First-principles data

Al3Y (space group P63/mmc)
functional: RPBE + defect scattering theory
remark: not checked against measurements; this defect holds the excess only above a site fraction of about 1e-08 at 400 °C
residual resistivity per at.% of excess Y (dilute limit, with Y on Al's site as the compensating defect): 44.9 μΩ cm

hydrogenated amorphous carbon (a-C:H) with 36% H (modelled as C96H54), one N2 molecule, at one cell's bottleneck, centred 1.81 Å from the nearest atom of the undisturbed glass, closest contact N to H 1.89 Å
functional: r2SCAN+rVV10
remark: the glass is a bond-switching model; for the intact gas, which may also react with the glass
length of the hop over the barrier: 5.3 Å
largest net move of an atom of the glass in the hop over the barrier: 1.1 Å
barrier of that single hop from its shallower side (at coarser settings): 0.81 eV
barrier of that single hop from its deeper side (at coarser settings): 0.82 eV